{"formula": "δ-AuSn", "sg": "P63/mmc", "case": "+1.6% biaxial strain in the (11-20) plane", "xc": "PBEsol", "λ": 0.493, "mean free path of electrons at 300 K [nm]": 10.36}
{"formula": "tetragonal ordered Zn₀.₅Hg₀.₅Se", "sg": "P4̄m2, No. 115", "xc": "WC", "theoretical band gap E_g [eV]": 0.0}